formula; symmetry; theory; result
Ba2IrInN; P4/mmm, tetragonal; r²SCAN+rVV10; volume per atom 26.5 Å3/atom
InSnSb; P3m1, trigonal; r²SCAN+rVV10; "spectral extent of optical hyperbolicity 0.00 eV; mean imaginary part of the interband dielectric function from 800 to 2500 nm 69"